Computed values

Task: estimate the AM05 result for Lu substituting for Sc in ScCu5 in F-43m (1 in 4).
Answer: D(E) averaged from about 0.4 eV below to about 0.4 eV above E$_F$ 0.506 states/eV per atom

Task: estimate the MN15-L result for MoTi$_3$ in No. 225 (remark: doubtful).
Answer: D(E) averaged from about 0.4 eV below to about 0.4 eV above E$_F$ 0.768 states/eV per atom, spin polarization ratio near the Fermi energy 18.57 % and largest local spin magnetic moment μ$_{spin}$ 1.453 μ_B

Q: What does r2SCAN meta-GGA give for Pt substituting for Ru (site 1 of 2) in HfZr5Ru4 in P4/mmm (25% Pt)?
A: The D(E) averaged from about 0.4 eV below to about 0.4 eV above E$_F$ is 0.659 states/eV per atom.

Task: estimate the r2SCAN meta-GGA result for As at the Si position (As$_{\mathrm{Si}}$) in Pt$_4$Ca$_3$Si$_2$ in No. 12 (1 out of 6).
Answer: D(E) averaged from about 0.4 eV below to about 0.4 eV above E$_F$ 0.434 states/eV per atom

Q: What does DFT (PBEsol) give for Nb substituting for Ti (site 2 of 3) in Ti5In6 in C2/m (1 in 15)?
A: The D(E) averaged from about 0.4 eV below to about 0.4 eV above E$_F$ is 0.856 states/eV per atom.

Task: estimate the DFT-LDA result for a neutral In monovacancy (V$_{\mathrm{In}}$) (site 2 of 4) in In$_3$Se$_2$S$_2$ in No. 160 (supercell of 28 atoms).
Answer: D(E) averaged from about 0.4 eV below to about 0.4 eV above E$_F$ 0.153 states/eV per atom

Q: What does optB88-vdW give for Al$_2$Au$_3$ in No. 166?
A: The D(E) averaged from about 0.4 eV below to about 0.4 eV above E$_F$ is 0.319 states/eV per atom.

Q: What does TM give for Sn$_6$AgSr in No. 123?
A: The D(E) averaged from about 0.4 eV below to about 0.4 eV above E$_F$ is 0.436 states/eV per atom.

Task: estimate the rSCAN result for PbHf$_3$ in No. 221.
Answer: D(E) averaged from about 0.4 eV below to about 0.4 eV above E$_F$ 0.944 states/eV per atom

Task: estimate the r2SCAN+D3(BJ)-ATM result for CuSc$_2$Si$_3$ in No. 69.
Answer: D(E) averaged from about 0.4 eV below to about 0.4 eV above E$_F$ 0.325 states/eV per atom

Q: What does HSE06 hybrid DFT give for a neutral Ti monovacancy (V$_{\mathrm{Ti}}$) in TiWTa$_2$C$_4$ in No. 65 (supercell of 32 atoms)?
A: The D(E) averaged from about 0.4 eV below to about 0.4 eV above E$_F$ is 0.266 states/eV per atom.

Task: estimate the BEEF-vdW result for Al$_3$Ir in No. 194.
Answer: D(E) averaged from about 0.4 eV below to about 0.4 eV above E$_F$ 0.228 states/eV per atom